DFT results

Within r²SCAN, orthorhombic CuZn3InS5 in C2221 is found to have an energy of formation of -0.84 eV per atom.
cubic W2Fe21B6 in Fm-3m was studied in r²SCAN, where its energy of formation equals -0.11 eV per atom.
Within r²SCAN, TmCuMo2O8 in I-4 is found to have an energy of formation of -2.33 eV per atom.
Within r²SCAN, Al2O3 in Pbcn is found to have an energy of formation of -3.21 eV per atom. In the lab, Al2O3 (corundum, R-3c) shows a formation enthalpy of -1675.7 kJ/mol (single crystal, 298.15 K, combustion calorimetry).
rhombohedral Sr6YSc(BO3)6 in R-3 was studied in r²SCAN, where its energy of formation equals -3.19 eV per atom.
Al11S16 in P-4m2 was studied in r²SCAN, where its energy of formation equals -1.21 eV per atom.
cubic Tl6ZnCl8 in Fm-3m was studied in HSE, where its energy of formation equals -1.10 eV per atom.
Within r2SCAN+rVV10, BiRuTe in P21/c is found to have an energy of formation of -0.23 eV per atom.
cubic TiPtZn2 in Fm-3m was studied in GGA-PBEsol, where its energy of formation equals -0.49 eV per atom.
Within r²SCAN, tetragonal BaLa2MnS5 in I4/mcm is found to have an energy of formation of -2.23 eV per atom.
Within r²SCAN, tetragonal Rh2TiSn in I4/mmm is found to have an energy of formation of -0.78 eV per atom.
orthorhombic TiSnO4 in Cmmm was studied in r2SCAN+rVV10, where its energy of formation equals -2.64 eV per atom.
Within HSE, orthorhombic MgZn2Se3 in Cmc21 is found to have an energy of formation of -1.05 eV per atom.
Within r²SCAN, trigonal Zr6ON in P-31c is found to have an energy of formation of -1.26 eV per atom.
Within r²SCAN, trigonal LiNb2Ru3 in P-3m1 is found to have an energy of formation of -0.31 eV per atom.
orthorhombic CsMnVF6 in Imma was studied in r2SCAN+U, where its energy of formation equals -3.15 eV per atom.